| Crystal | Symmetry | Functional | Remark | Mean distance d_avg of the 5 nearest atoms from the Ni site [Å] |
|---|---|---|---|---|
| monoclinic Sn8PdNiLa4 | Cm, no. 8 | r2SCAN | - | 2.553 |
| monoclinic nickel pyrovanadate | C2/c, no. 15 | r2SCAN | not the ground state | 1.982 |